Calculated properties

* (0001) face of beta-Si3N4 carrying 6.0 NH2 sites and 6.0 NH sites per nm², band of the bend of NH bonded to two Si (the lower in wavenumber of 2 such; one mode per cell) at the reacting site after the step N-H* + SiMe2(NMe2)2 → N-SiMe(NMe2)2* + CH4, 1.5 nm² per periodic cell: DFT-PBEsol (remark: not checked against measurements; the product may have lower forms; rough, from few k-points) in-plane IR intensity per cell (x + y) 19 km/mol
* the aqueous cleavage of the Si-N bond of Si(NHSiH3)(OSiH3)(OH)-NHSiH3 (a cluster model of silicon oxynitride) by F⁻, 3 further explicit waters, etchant at 1 mol/L, an alternative to the lowest path found, associative path: r²SCAN-D4/SMD//B3LYP-D4 (remark: this method missed its lab check; ωB97M-V's Si-N barriers are far below those from measured etch rates) largest free energy barrier at 25 °C measured from the reactants or any preceding minimum 53.8 kJ/mol
* substitutional nitrogen impurity (N_O) in amorphous In-Ga-Zn-O of composition In:Ga:Zn = 1:4:1, O site, d(Ga–O) = 1.88, 1.89, 2.00 Å in the defect-free cell: hybrid DFT (HSE06) (remark: a learned potential made the glass; not checked against measurements, and a related check on crystals missed; a single hole may be bound too weakly; one site in one model; may include the glass's own relaxation) charge-state transition level (−/0) under the CBM 1.64 eV, charge-state transition level (−/0) referenced to the VBM 1.38 eV
* adsorbed HCN on Si-terminated Mo5Si3(110): optB88-vdW//rev-vdW-DF2 (remark: the same calculation in rev-vdW-DF2 missed its lab check on binding energies) adsorption free energy in the harmonic approximation at 200 °C and 10 Pa -0.32 eV, adsorption free energy in the harmonic approximation at 300 °C and 10 Pa -0.07 eV, adsorption free energy in the harmonic approximation at 400 °C and 10 Pa 0.19 eV
* a-SiO2 with a surface OH coverage of 4.1 per nm², reaction O-[C5H15N2Si]* + MoO2Cl2 → O-MoOCl2(O[C5H15N2Si])* at a full inhibitor layer of tris(dimethylamino)(methyl)silane (bound by SiMe(NMe2)3 + H* → SiC5H15N2* + C2H7N; 1.4 per nm²), less one molecule per cell,, in-plane cell area 1.45 nm²: r²SCAN+rVV10 (remark: not checked against measurements; one patch of a glass that a learned potential made; the slab has a lower form) ETS relative to the separated reactants 1.23 eV, ETS − EIS, with the adsorbed state as initial state (IS) 2.15 eV, reaction energy to the adsorbed products, relative to the separated reactants -0.24 eV
* Al2O3(0001) (α phase, clean surface), ordered monolayer of the thiol C11H25NS (R-SH → RS* + H*, R = 11-aminoundecyl, H* on a surface anion), Γ = 5.11 molecules nm⁻², 1/cell: optB88-vdW on rev-vdW-DF2 geometries (remark: this kind of calculation missed its lab check; such changes were mostly too negative) ΔΦ (vacuum level shift, no band bending) 0.16 eV
* S substituting for Ni at the coincidence interface of Si-terminated NiSi2(111) with Ti-terminated TiN(111), lowest-energy site, one solute atom per 0.88 nm², 7:12 surface unit cell match, twist angle 10.9°, TiN strain -2.8% and -2.8%: DFT (r2SCAN) (remark: an idealized interface, with no sites tried inside the TiN) shortest S-Ti distance from the solute 2.33 Å, shortest S-Si distance from the solute 2.38 Å, shortest S-Ni distance from the solute 3.16 Å, Bader charge on the S solute atom -1.33 e, Hirshfeld magnetic moment of the sulfur solute 0.00 μB, sulfur solute atomic volume from Voronoi analysis 14.7 Å³
* MoOCl2 on Si-terminated tetragonal MoSi2(112) with 12.1 preadsorbed O atoms per nm², slab cell with a surface area of 1.24 nm²: optB88-vdW//rev-vdW-DF2 (remark: the same calculation in rev-vdW-DF2 missed its lab check on clean surfaces; the surface itself rearranges; the layer rearranges into a higher form than its reference, and a lower one may exist; an adsorbed state may be short-lived; the layer has a lower arrangement that the search missed; may include a further rebuilding of the surface) chemisorption or physisorption energy (negative if bound) -1.05 eV, adsorption energy relative to that on the clean surface (positive = destabilized) 2.93 eV
* slab model of the orthorhombic Pca21 ZrO2 (111) surface (free-standing, 10 cation layers), c-axis polarization, per 46 Å² cell: 1 extra F⁻ on the positive side, 1 F in place of O on the negative side: r²SCAN+rVV10 (remark: not checked against measurements) mean bond distance from F to its 2 nearest-neighbor cations at the surface the polarization points toward 2.28 Å, average Bader charge of 2-fold coordinated F on the positive polar surface -0.77 e, mean bond distance from O to its 2 nearest-neighbor cations at the surface the polarization points toward 2.01 Å, average Bader charge of 2-fold coordinated O on the positive polar surface -1.25 e, mean bond distance from O to its 3 nearest-neighbor cations at the surface the polarization points toward 2.18 Å, average Bader charge of 3-fold coordinated O on the positive polar surface -1.33 e
* low-density amorphous InGaZnO4 (5.24 g/cm³), O atom (bonded to 1 Ga and 2 Zn; 3.07 Å from the defect) at an O vacancy (charge 0; the missing O was bonded to 1 Ga and 3 Zn; nearest metals Ga at 1.6 Å, Zn at 1.7 Å, Zn at 2.5 Å, Zn at 2.6 Å and Zn at 3.7 Å): DFT (r2SCAN) (remark: not checked against measurements; a learned potential made the glass; with the core hole its sign may differ) initial-state O 1s binding energy relative to the average for oxygen in the defect-free film -0.40 eV, initial-state oxygen 1s core-electron binding energy minus that of the same atom without the defect -0.08 eV
* ZrAl (No. 63), 0.2 atomic percent excess aluminum: RPBE + transition-state theory with r²SCAN vibrations (remark: the same calculation in r2SCAN missed its lab check on diffusion in compounds; a lower path may exist) diffusion activation energy Q of Zr along [100] for net transport, not tracer diffusion, at 300 °C 3.52 eV, log₁₀ of the a-axis Zr diffusivity for net mass transport (not the tracer diffusivity) in cm²/s at 100 °C -50.1, log₁₀ of the a-axis Zr diffusivity for net mass transport (not the tracer diffusivity) in cm²/s at 300 °C -33.6, log₁₀ of the a-axis Zr diffusivity for net mass transport (not the tracer diffusivity) in cm²/s at 400 °C -29.0
* Al + Ca system (two neutral atoms in free space), lowest electronic state found, unrestricted calculation: scalar-relativistic r²SCAN difference between the numbers of majority- and minority-spin electrons at 0.15 Å 3, difference between the numbers of majority- and minority-spin electrons at 0.2 Å 1, difference between the numbers of majority- and minority-spin electrons at 0.25 Å 1, difference between the numbers of majority- and minority-spin electrons at 0.3 Å 1, difference between the numbers of majority- and minority-spin electrons at 0.35 Å 1, difference between the numbers of majority- and minority-spin electrons at 0.4 Å 1
* OH/H-terminated Ge(100)-(2×1) (one of each per dimer, all OH on the same side of the dimer row), gain peak (mostly the antisymmetric C-H stretch of CH3 bonded to N) in the infrared difference spectrum (after less before, reacting groups only, field normal to the surface, 20 cm-1 line width) of the step O-H* + Hf(NEtMe)4 → O-Hf(NEtMe)3* + HNEtMe, 1.3 nm² per periodic cell: r²SCAN+rVV10 (remark: the product may have lower forms) harmonic frequency 2986 cm⁻¹
* bare cubic TaN(100), distorted, C atom (in C4F2; bonded to 2 C, and to Ta of the surface) of reacted hexafluorobutadiene (split into C4F2 (on N and Ta) and 4 × F (on Ta)), coverage 0.65 per nm²: r²SCAN ΔSCF on r²SCAN+rVV10 geometries (remark: not checked against measurements; the thin slab distorts; the surface is metastable, as it has a lower form; the slab is probably too thin, so it may be 0.4 eV off; other products may be lower) core-level C 1s binding-energy shift (relative to C bonded to 2 C and F in gaseous C4F6, after adding the adsorbate-free surface's work function) -7.74 eV, initial-state part of the C 1s shift (relative to C bonded to 2 C and F in gaseous C4F6, after adding the adsorbate-free surface's work function) -4.33 eV, final-state (screening) part of the C 1s shift (relative to C bonded to 2 C and F in gaseous C4F6, after adding the adsorbate-free surface's work function) -3.41 eV
* reaction RuF(CO)(g) + e⁻ → Ru(CO)(g) + F⁻(g): B2GP-PLYP-D3(BJ)//ωB97X-D3(BJ) (remark: not checked against measurements) thermochemical onset at 0 K 0.85 eV
* ZnO, F atom occupying an O lattice site adjacent to a Zn monovacancy, most stable configuration of each charge state: hybrid DFT (HSE06) (remark: not checked against measurements) formation enthalpy change ΔHf of the defect (q = -1, EF = E_VBM) at -1.5% hydrostatic volumetric strain 40 meV, formation enthalpy change ΔHf of the defect (q = -1, EF = E_VBM) at +1.5% hydrostatic volumetric strain -56 meV, change in defect formation energy at -2% biaxial strain in the (001) plane for charge state -1, with the Fermi level at the VBM 34 meV, change in defect formation energy at +2% biaxial strain in the (001) plane for charge state -1, with the Fermi level at the VBM -136 meV, E_form(ε = -1%) − E_form(ε = 0), uniaxial σ ∥ [100], q = -1, EF = EV, lowest-energy orientation -13 meV, E_form(ε = +1%) − E_form(ε = 0), uniaxial σ ∥ [100], q = -1, EF = EV, lowest-energy orientation -34 meV
* ordered Hf0.5Zr0.5O2 (No. 7), N atom occupying an O lattice site adjacent to an O monovacancy, alloy with ordered site occupancies, energetically preferred defect structure taken separately for each charge: hybrid DFT (HSE06) (remark: the supercell may bias an open shell's anisotropy; a charge isn't stable at this strain; not checked against measurements) formation energy at +2% (001) biaxial strain relative to the unstrained crystal, q = 0 71 meV
* Cu9S5 (No. 166), r2SCAN-optimized geometry: DFT (r2SCAN) areal ballistic conductance for transport normal to the (0001) plane 0.153 ×10¹⁵ S/m², areal ballistic conductance for transport normal to the (10-10) plane 0.289 ×10¹⁵ S/m², areal ballistic conductance for transport normal to the (11-20) plane 0.283 ×10¹⁵ S/m², areal ballistic conductance for transport normal to the (10-11) plane 0.287 ×10¹⁵ S/m²
* the aqueous cleavage of the Ga-As bond of Ga(OH)2(H2O)-AsH2 (a cluster model of GaAs) by water, 3 further explicit waters, in pure water, hydrolysis: PBE0-D3(BJ)/SMD//B3LYP-D4 (remark: this method missed its lab check; the change with temperature is unreliable; rough, as its top isn't a saddle; the metal has fewer neighbors than in many solids, so may react far more easily than its film; the metal may hold too few waters; ωB97M-V's barriers on metals are below measured ones) log10 of the per-bond transition state theory rate in s⁻¹ at 80 °C in pure H2O -2.0, log10 of the per-bond transition state theory rate in s⁻¹ at 160 °C in pure H2O -0.6
* 211 MAX phase Ta2AlC, r2SCAN-optimized geometry: HSE06 + Boltzmann transport with a constant relaxation time (remark: the same calculation in r2SCAN missed its lab check on Hall coefficients for a constant mean free path; so anisotropic that a polycrystal's value can lie far from the mean) ordinary Hall coefficient R0 at 295 K in a weak field parallel to a (negative for electron-like carriers) -4.58 ×10⁻¹⁰ m³/C, ordinary part of the weak-field Hall coefficient at 295 K for H//c (RH < 0 if electron-like) -0.392 ×10⁻¹⁰ m³/C, 295 K ordinary Hall coeff. (low field, avg. over directions, − for electrons, + for holes) -3.18 ×10⁻¹⁰ m³/C
* amorphous 2:1:3 indium-gallium-zinc oxide, O atom (bonded to 2 In, 1 Ga and 1 Zn; to 2 In and 1 Ga without the defect; 3.66 Å from the defect) at an O vacancy holding one H (charge -1; as H on metal; the missing O was bonded to 2 In and 2 Zn; nearest metals Zn at 1.9 Å, In at 1.9 Å, Zn at 2.3 Å, In at 2.6 Å and Zn at 3.7 Å): HSE06 on r²SCAN geometries (remark: such values missed their lab check; a learned potential made the glass; it may ionize in a larger cell; metals trap two of the electrons, and in HSE06 such forms are almost never as stable as charge +1) ¹⁷O NMR quadrupolar coupling parameter C_Q -2.94 MHz
* Cl on S's site in free-standing monolayer 2H-WS2: r²SCAN+rVV10 (remark: such values missed their lab check) charge-state transition level (0/+) referenced to the VBM 1.31 eV, charge-state transition level (0/+) under the CBM 0.66 eV, position of the +1/0 defect transition level relative to E_vac -4.64 eV, charge-state transition level (−/0) referenced to the VBM 2.16 eV, charge-state transition level (−/0) under the CBM -0.19 eV, position of the 0/-1 defect transition level relative to E_vac -3.79 eV
* electron-induced loss of a singly charged fluorine cation from gas-phase SiHFClBr leaving neutral SiHClBr and 2 free electrons: ωB97M-V//ωB97X-D3(BJ) (remark: not checked against measurements) thermochemical onset at 0 K 24.02 eV
* breaking of the Si–O bond in the SiO2 model compound SiF3-OSi(OH)3 by the HO2⁻ ion (its O–O bond remaining unbroken) under aqueous conditions, 3 additional explicit water molecules, 1 M etchant, associative mechanism: ωB97M-V/SMD//B3LYP-D4 (remark: this method missed its lab check) Gibbs energy change ΔG for forming the prereaction complex from the separated reactants at 25 °C -18.7 kJ/mol, ΔG‡(TS1) vs. separated reactants (Si–O formation, 25 °C) -13.0 kJ/mol, Gibbs free energy of the first intermediate (adduct) relative to the separated reactants at 25 °C -16.6 kJ/mol, Gibbs free energy of the second intermediate (adduct) relative to the separated reactants at 25 °C -66.9 kJ/mol, Gibbs free energy of TS3 (Si-O bond formation) relative to the separated reactants at 25 °C -45.5 kJ/mol, G(INT3, adduct) − G(separated reactants) at 25 °C -54.5 kJ/mol